DFT results

With transition-state theory on HSE06-D3(BJ)//r2SCAN+rVV10, we obtain for trimethylgallium adsorbed on a full inhibitor layer of (dimethylamino)trimethylsilane (bound by SiMe3(NMe2) + H* → SiC3H9* + C2H7N; 2.8 per nm²) on a-SiO2 with an OH site density of 4.1 sites/nm² (slab cell with a surface area of 1.45 nm²) (remark: not checked against measurements; one patch of a glass that a learned potential made; the slab has a lower form; with estimated vibrations) an Arrhenius activation energy of molecular desorption at 250 °C of 0.42 eV, a lg(k_des/s⁻¹), molecular desorption, T = 150 °C of 11.1, a lg(k_des/s⁻¹), molecular desorption, T = 250 °C of 12.0 and a lg(k_des/s⁻¹), molecular desorption, T = 350 °C of 12.7.

Calculations on AlCl3 adsorbed on a full inhibitor layer of aniline (bound by aniline → C6H6N* + ½ H2; 2.7 per nm²), less one molecule per cell, on bare W(110) (1.48 nm² cell) with transition-state theory on r2SCAN+rVV10 (remark: not checked against measurements; with estimated vibrations) yield an Arrhenius activation energy of molecular desorption at 250 °C of 3.23 eV, a log10(ν_des / s⁻¹) for desorption of the intact molecule at 250 °C of 16.7, a lg(k_des/s⁻¹), molecular desorption, T = 150 °C of -21.8, a lg(k_des/s⁻¹), molecular desorption, T = 250 °C of -14.4 and a lg(k_des/s⁻¹), molecular desorption, T = 350 °C of -9.4.

Calculations on HfCl4 adsorbed on a full inhibitor layer of aniline (bound by aniline → C6H6N* + ½ H2; 3.9 per nm²), less one molecule per cell, on 0.50 ML O/Mo(110) in the (2×1) phase (3-fold hollow sites) (slab cell with a surface area of 1.82 nm²) with transition-state theory on rev-vdW-DF2//r2SCAN+rVV10 (remark: not checked against measurements; it binds more strongly between the inhibitors; rates may be too high at low temperature; with estimated vibrations) yield an Arrhenius activation energy of molecular desorption at 250 °C of 0.42 eV, a lg(k_des/s⁻¹), molecular desorption, T = 150 °C of 11.5, a lg(k_des/s⁻¹), molecular desorption, T = 250 °C of 12.4 and a lg(k_des/s⁻¹), molecular desorption, T = 350 °C of 13.1.

Calculations on triisobutylaluminium adsorbed on a full inhibitor layer of aniline (bound by aniline → C6H6N* + ½ H2; 1.9 per nm²) on bare Ru(0001) (1.57 nm² cell) with transition-state theory on r2SCAN+rVV10 (remark: not checked against measurements; with estimated vibrations) yield an Arrhenius activation energy of molecular desorption at 250 °C of 2.10 eV, a log10(ν_des / s⁻¹) for desorption of the intact molecule at 250 °C of 19.5, a lg(k_des/s⁻¹), molecular desorption, T = 150 °C of -5.6, a lg(k_des/s⁻¹), molecular desorption, T = 250 °C of -0.8 and a lg(k_des/s⁻¹), molecular desorption, T = 350 °C of 2.5.

With transition-state theory on rev-vdW-DF2//r2SCAN+rVV10, we obtain for (cyclopentadienyl)indium adsorbed on a full inhibitor layer of (dimethylamino)trimethylsilane (bound by SiMe3(NMe2) + H* → SiC3H9* + C2H7N; 2.7 per nm²), less one molecule per cell, on a-Al2O3 with an OH site density of 7.2 sites/nm² (slab cell with a surface area of 1.11 nm²) (remark: not checked against measurements; one patch of a glass that a learned potential made; the slab has a lower form; with estimated vibrations) an Arrhenius activation energy of molecular desorption at 250 °C of 0.65 eV, a lg(k_des/s⁻¹), molecular desorption, T = 150 °C of 8.3, a lg(k_des/s⁻¹), molecular desorption, T = 250 °C of 9.8 and a lg(k_des/s⁻¹), molecular desorption, T = 350 °C of 10.8.

With transition-state theory on r2SCAN+rVV10, we obtain for aniline adsorbed on chlorinated m-HfO2(-111) (2.3 terminal Cl/nm², 6.9 bridging Cl/nm²) (slab cell with a surface area of 1.31 nm²) (remark: not checked against measurements; includes the strain of a crowded layer) an Arrhenius activation energy of molecular desorption at 250 °C of 0.55 eV, a log10(ν_des / s⁻¹) for desorption of the intact molecule at 250 °C of 17.1, a lg(k_des/s⁻¹), molecular desorption, T = 150 °C of 10.6, a lg(k_des/s⁻¹), molecular desorption, T = 250 °C of 11.9 and a lg(k_des/s⁻¹), molecular desorption, T = 350 °C of 12.7.

With transition-state theory on HSE06-D3(BJ)//r2SCAN+rVV10, we obtain for triisobutylaluminium adsorbed on amorphous Si3N4 with 4.3 NH2 and 4.3 NH per nm² (2.33 nm² cell) (remark: not checked against measurements; one patch of a glass that a learned potential made; the slab has a lower form) an Arrhenius activation energy of molecular desorption at 250 °C of 2.05 eV, a lg(k_des/s⁻¹), molecular desorption, T = 150 °C of -4.5, a lg(k_des/s⁻¹), molecular desorption, T = 250 °C of 0.2, a lg(k_des/s⁻¹), molecular desorption, T = 350 °C of 3.4 and a lg(k_des/s⁻¹), molecular desorption, T = 450 °C of 5.6.

Calculations on bis(cyclopentadienyl)nickel adsorbed on TiN (100), bare (slab cell with a surface area of 1.16 nm²) with transition-state theory on rev-vdW-DF2//r2SCAN+rVV10 (remark: not checked against measurements; the adsorbed molecule has a nearly broken bond) yield an Arrhenius activation energy of molecular desorption at 250 °C of 1.88 eV, a lg(k_des/s⁻¹), molecular desorption, T = 150 °C of -5.6, a lg(k_des/s⁻¹), molecular desorption, T = 250 °C of -1.3, a lg(k_des/s⁻¹), molecular desorption, T = 350 °C of 1.6 and a lg(k_des/s⁻¹), molecular desorption, T = 450 °C of 3.7.

With transition-state theory on optB88-vdW//r2SCAN+rVV10, we obtain for MoCl5 adsorbed on a full inhibitor layer of butanethiol (bound by BuSH → C4H9S* + ½ H2; 5.9 per nm²) on clean Cu(100) surface (slab cell with a surface area of 1.01 nm²) (remark: not checked against measurements; each molecule is taken to wait as the bound ion; the adsorbed precursor is ionized, so this holds only at about one per cell; with estimated vibrations) an Arrhenius activation energy of molecular desorption at 400 °C of 1.16 eV, a lg(k_des/s⁻¹), molecular desorption, T = 250 °C of 5.6, a lg(k_des/s⁻¹), molecular desorption, T = 400 °C of 8.1 and a lg(k_des/s⁻¹), molecular desorption, T = 550 °C of 9.7.

With transition-state theory on optB88-vdW//r2SCAN+rVV10, we obtain for MoCl5 adsorbed on a full inhibitor layer of (dimethylamino)trimethylsilane (bound by SiMe3(NMe2) + H* → SiC3H9* + C2H7N; 2.7 per nm²), less one molecule per cell, on amorphous MoO3 surface bearing 4.1 OH groups per square nanometer, a model of the native oxide on Mo metal (slab cell with a surface area of 1.46 nm²) (remark: not checked against measurements; one patch of a glass that a learned potential made; with estimated vibrations) an Arrhenius activation energy of molecular desorption at 400 °C of 1.22 eV, a lg(k_des/s⁻¹), molecular desorption, T = 250 °C of 5.6, a lg(k_des/s⁻¹), molecular desorption, T = 400 °C of 8.2 and a lg(k_des/s⁻¹), molecular desorption, T = 550 °C of 9.9.

Calculations on tetrakis(dimethylamido)zirconium adsorbed on a full inhibitor layer of butanethiol (bound by BuSH + OH* → C4H9S* + H2O; 3.0 per nm²), less one molecule per cell, on hydroxylated m-ZrO2(-111) with 4.5 × 10¹⁴ bridging OH/cm² (slab cell with a surface area of 1.33 nm²) with transition-state theory on ωB97M-V//r2SCAN+rVV10 (remark: not checked against measurements; it binds more strongly between the inhibitors; with estimated vibrations) yield an Arrhenius activation energy of molecular desorption at 250 °C of 1.72 eV, a lg(k_des/s⁻¹), molecular desorption, T = 150 °C of 4.7, a lg(k_des/s⁻¹), molecular desorption, T = 250 °C of 8.6 and a lg(k_des/s⁻¹), molecular desorption, T = 350 °C of 11.2.

With transition-state theory on optB88-vdW//r2SCAN+rVV10, we obtain for tetrakis(dimethylamido)hafnium adsorbed on a full inhibitor layer of aniline (bound by aniline → aniline*; 1.3 per nm²) on clean Ir(111) surface (slab cell with a surface area of 1.59 nm²) (remark: not checked against measurements; with estimated vibrations) an Arrhenius activation energy of molecular desorption at 250 °C of 1.25 eV, a lg(k_des/s⁻¹), molecular desorption, T = 150 °C of 4.2, a lg(k_des/s⁻¹), molecular desorption, T = 250 °C of 7.0 and a lg(k_des/s⁻¹), molecular desorption, T = 350 °C of 9.0.

Calculations on H2 adsorbed on a full inhibitor layer of acetic acid (bound by AcOH + OH* → C2H3O2* + H2O; 3.4 per nm²) on amorphous WO3 with an OH density of 4.1 nm⁻², as a model of native W oxide (slab cell with a surface area of 1.46 nm²) with transition-state theory on optB88-vdW//r2SCAN+rVV10 (remark: r2SCAN+rVV10 missed its lab check on layers' densities and losses; one patch of a glass that a learned potential made; the reference surface relaxed to a lower form) yield an Arrhenius activation energy of molecular desorption at 250 °C of 0.06 eV, a lg(k_des/s⁻¹), molecular desorption, T = 150 °C of 11.9, a lg(k_des/s⁻¹), molecular desorption, T = 250 °C of 12.1, a lg(k_des/s⁻¹), molecular desorption, T = 350 °C of 12.2 and a lg(k_des/s⁻¹), molecular desorption, T = 450 °C of 12.2.

With transition-state theory on optB88-vdW//r2SCAN+rVV10, we obtain for tetrakis(dimethylamido)zirconium adsorbed on disordered RuO2 layer on Ru(0001), with 3.8 OH per nm² (a model of ruthenium's native oxide) (1.57 nm² cell) (remark: not checked against measurements; includes a change of the surface's moments; includes a rearrangement of the surface; its electronic state is in doubt; one patch of a glass that a learned potential made) an Arrhenius activation energy of molecular desorption at 250 °C of 3.30 eV, a lg(k_des/s⁻¹), molecular desorption, T = 150 °C of -16.4, a lg(k_des/s⁻¹), molecular desorption, T = 250 °C of -8.9, a lg(k_des/s⁻¹), molecular desorption, T = 350 °C of -3.8 and a lg(k_des/s⁻¹), molecular desorption, T = 450 °C of -0.1.

Calculations on dichlorobis(cyclopentadienyl)hafnium adsorbed on bare c-TaN(100) (distorted) (slab cell with a surface area of 1.54 nm²) with transition-state theory on optB88-vdW//r2SCAN+rVV10 (remark: not checked against measurements; a structure isn't fully relaxed; its electronic state is in doubt; the ideal slab's distortion is peculiar to this cell) yield an Arrhenius activation energy of molecular desorption at 250 °C of 2.34 eV, a lg(k_des/s⁻¹), molecular desorption, T = 150 °C of -9.3, a lg(k_des/s⁻¹), molecular desorption, T = 250 °C of -3.9, a lg(k_des/s⁻¹), molecular desorption, T = 350 °C of -0.3 and a lg(k_des/s⁻¹), molecular desorption, T = 450 °C of 2.2.

Calculations on bis(ethylcyclopentadienyl)ruthenium adsorbed on a full inhibitor layer of aniline (bound by aniline + OH* → C6H6N* + H2O; 3.3 per nm²) on hexagonal La2O3(0001) surface with a hydroxyl density of 10.0 OH/nm² (slab cell with a surface area of 1.20 nm²) with transition-state theory on optB88-vdW//r2SCAN+rVV10 (remark: not checked against measurements; the slab has a lower form; the surface has many forms, and lower ones may exist; with estimated vibrations) yield an Arrhenius activation energy of molecular desorption at 250 °C of 0.88 eV, a lg(k_des/s⁻¹), molecular desorption, T = 150 °C of 7.7, a lg(k_des/s⁻¹), molecular desorption, T = 250 °C of 9.8 and a lg(k_des/s⁻¹), molecular desorption, T = 350 °C of 11.1.

Calculations on MoOCl4 adsorbed on (110) face of silicon in which every outermost atom carries one hydrogen atom (slab cell with a surface area of 1.25 nm²) with transition-state theory on rev-vdW-DF2//r2SCAN+rVV10 (remark: not checked against measurements; an electron probably moves on adsorption) yield an Arrhenius activation energy of molecular desorption at 250 °C of 0.50 eV, a lg(k_des/s⁻¹), molecular desorption, T = 150 °C of 10.4, a lg(k_des/s⁻¹), molecular desorption, T = 250 °C of 11.5, a lg(k_des/s⁻¹), molecular desorption, T = 350 °C of 12.3 and a lg(k_des/s⁻¹), molecular desorption, T = 450 °C of 12.8.

Calculations on tetrakis(dimethylamido)hafnium adsorbed on a full inhibitor layer of butanethiol (bound by BuSH → C4H9S* + H*; 2.5 per nm²) on TiC (100), bare (slab cell with a surface area of 1.21 nm²) with transition-state theory on r2SCAN+rVV10 (remark: not checked against measurements; with estimated vibrations) yield an Arrhenius activation energy of molecular desorption at 250 °C of 0.80 eV, a log10(ν_des / s⁻¹) for desorption of the intact molecule at 250 °C of 19.1, a lg(k_des/s⁻¹), molecular desorption, T = 150 °C of 9.6, a lg(k_des/s⁻¹), molecular desorption, T = 250 °C of 11.4 and a lg(k_des/s⁻¹), molecular desorption, T = 350 °C of 12.6.

Calculations on MoO2Cl2 adsorbed on a full inhibitor layer of butylphosphonic acid (bound by BuPO3H2 → PC4H10O3* + ½ H2; 4.8 per nm²) on clean Pt(111) surface (slab cell with a surface area of 1.67 nm²) with transition-state theory on optB88-vdW//r2SCAN+rVV10 (remark: not checked against measurements; with estimated vibrations) yield an Arrhenius activation energy of molecular desorption at 400 °C of 0.66 eV, a lg(k_des/s⁻¹), molecular desorption, T = 250 °C of 11.0 and a lg(k_des/s⁻¹), molecular desorption, T = 400 °C of 12.5.

Calculations on tetrakis(ethylmethylamido)hafnium adsorbed on bare NiAl(110) (0.92 nm² cell) with transition-state theory on r2SCAN+rVV10 (remark: not checked against measurements; crowded by its periodic images) yield an Arrhenius activation energy of molecular desorption at 250 °C of 2.08 eV, a log10(ν_des / s⁻¹) for desorption of the intact molecule at 250 °C of 23.3, a lg(k_des/s⁻¹), molecular desorption, T = 150 °C of -1.5, a lg(k_des/s⁻¹), molecular desorption, T = 250 °C of 3.3, a lg(k_des/s⁻¹), molecular desorption, T = 350 °C of 6.5 and a lg(k_des/s⁻¹), molecular desorption, T = 450 °C of 8.8.

With transition-state theory on optB88-vdW//r2SCAN+rVV10, we obtain for bis(cyclopentadienyl)ruthenium adsorbed on hydroxylated (0001) face of hexagonal wurtzite ZnO with OH in bridging positions at 5.6 groups per nm² (slab cell with a surface area of 1.08 nm²) (remark: not checked against measurements; the polar slab has an unscreened field) an Arrhenius activation energy of molecular desorption at 250 °C of 0.69 eV, a lg(k_des/s⁻¹), molecular desorption, T = 150 °C of 7.9, a lg(k_des/s⁻¹), molecular desorption, T = 250 °C of 9.5, a lg(k_des/s⁻¹), molecular desorption, T = 350 °C of 10.5 and a lg(k_des/s⁻¹), molecular desorption, T = 450 °C of 11.3.

Calculations on H2O adsorbed on a full inhibitor layer of butylphosphonic acid (bound by BuPO3H2 → PC4H10O3* + H*; 3.8 per nm²) on bare TiSi2 (C54) (001) (slab cell with a surface area of 1.57 nm²) with transition-state theory on r2SCAN+rVV10 (remark: this method missed its lab check on layers' densities and losses; includes a rearrangement of the surface; the slab has a lower form) yield an Arrhenius activation energy of molecular desorption at 250 °C of 0.81 eV, a log10(ν_des / s⁻¹) for desorption of the intact molecule at 250 °C of 16.8, a lg(k_des/s⁻¹), molecular desorption, T = 150 °C of 7.1, a lg(k_des/s⁻¹), molecular desorption, T = 250 °C of 8.9, a lg(k_des/s⁻¹), molecular desorption, T = 350 °C of 10.2 and a lg(k_des/s⁻¹), molecular desorption, T = 450 °C of 11.1.